First-principles data

bare Cu(111), surface Cu atom (bonded to 9 Cu, and to I and Hf of the adsorbate; 0.1 Å above the adsorbate-free surface's top heavy atom; one of 3 alike) beside intact adsorbed HfI4, coverage 1.14 per nm² | r²SCAN ΔSCF on r²SCAN+rVV10 geometries (remark: its lab check passed, but had no case like this) | EB(Cu 2p3/2) (EF = 0, calibrated to one experimental line) 932.72 eV | EB(Cu 2p3/2) − EB(substrate Cu 2p3/2) -0.08 eV | initial-state term of ΔEB(Cu 2p3/2) relative to the substrate line -0.15 eV | final-state term of ΔEB(Cu 2p3/2) relative to the substrate peak 0.07 eV